Simulation summary

At the r2SCAN level, Ca$_2$CuGa$_7$ (P4mm, No. 99) shows a formation energy of -0.4 eV per atom.